Simulation summary

Crystal  Case  Method  Remark  Bond length C-O [Å]  Shortest bond length C-C [Å]  Longest bond length C-C [Å]  Bond length C-Ru (to the surface) [Å]  Height above the adsorbate-free surface's top heavy atom [Å]
bare Ru(0001) surface  C atom (in C5H7O2; bonded to O and 2 C, and to Ru of the surface) of the adsorbed product of the step Cu(acac)2 → Cu(acac)* + acac*, adsorption density 0.99 nm⁻²  r2SCAN+rVV10  the product may have lower forms  1.31  1.46  1.50  2.38  2.1